Simulation summary

Q: What does rev-vdW-DF2 give for VWGe4 in P4/mmm?
A: The calculated energy band gap is 0.00 eV.

Task: estimate the DFT-PBEsol result for tin at the indium position in Mg9AgIn2 in P4/mmm (on 1 of 8 sublattice sites).
Answer: average DOS within approximately ±0.4 eV of the Fermi level 0.405 states/eV per atom

Q: What does DFT-PBEsol give for SrCa5SeTe5 in Cm?
A: The directional harmonic mean hole mass ⟨1/m_h*⟩⁻¹ is 0.320 m_e and the excess enthalpy over a mechanical mixture of C2/m Sr6SeTe5 and C2/m Ca6SeTe5 is 4.672 meV per atom.

Q: What does rev-vdW-DF2 give for Pd3AuSn6 in R-3m (remark: doubtful: it includes the strain energy of another functional's geometry)?
A: The ΔE_f is -0.24 eV per atom.

Q: What does DFT-r2SCAN give for TiAu9 in C2/m?
A: The mean interatomic distance between gold and its 12 nearest neighbouring atoms is 2.911 Å.

Task: estimate the optPBE-vdW result for a (101) film of Zr4GaSi (about 8 Å thick (on the ordered crystal's own axes), with Cd for the outermost Ga).
Answer: average DOS within approximately ±0.2 eV of the Fermi level 1.053 states/eV per atom

Q: What does DFT-HSE06 give for the (010) surface plane of laurionite-type HPbOI (8.3 Å thick layer)?
A: The film thickness (nucleus to nucleus) is 8.249 Å and the smallest interatomic separation is 0.960 Å.

Task: estimate the DFT-HSE06 result for silver at the molybdenum position (next to 4 Nb and 4 W) in Nb3W2Mo4 in P-3m1 (on 1 of 16 sublattice sites).
Answer: substitutional energy 2.49 eV

Q: What does optB88-vdW give for tungsten at the chromium position in CaCrNiAs2 in I-4m2 (on 1 of 5 sublattice sites) (remark: doubtful: it includes the strain energy of another functional's geometry)?
A: The substitutional energy is 0.87 eV.

Task: estimate the DFT-r2SCAN result for the (110) surface plane of CrNiN2 in I-42d (6.1 Å thick layer) (remark: doubtful).
Answer: average DOS within approximately ±0.2 eV of the Fermi level 0.308 states/eV per atom, spin polarisation near the Fermi level 33.72 % and largest local spin magnetic moment μ_spin 1.470 Bohr magnetons

Q: What does DFT-PBEsol give for YScTaNbO8 in P2?
A: The ΔE_f is -3.27 eV per atom.

Q: What does r²SCAN+rVV10 give for the (11-20) surface plane of Ir3Pt in R-3m (8.2 Å thick layer)?
A: The WF is 5.14 eV.

Q: What does MS0 give for the (001) surface plane of RuSeTe in P213 (6.2 Å thick layer) (remark: doubtful: it includes the strain energy of another functional's geometry)?
A: The surface energy is 0.95 J m⁻².

Task: estimate the DFT-r2SCAN result for neutral interstitial hydrogen in IrZnGa4 in I4/mcm (24-atom host supercell).
Answer: largest atomic shift in the host crystal 0.226 Å

Q: What does DFT-PBEsol give for the (110) surface plane of ScPd5Zn4 in P4/mmm (6.7 Å thick layer)?
A: The average DOS within approximately ±0.2 eV of the Fermi level is 0.369 states/eV per atom.

Q: What does DFT-HSE06 give for the (11-20) surface plane of PdAu3Sn6 in P3m1 (6.8 Å thick layer)?
A: The calculated energy band gap is 0.00 eV.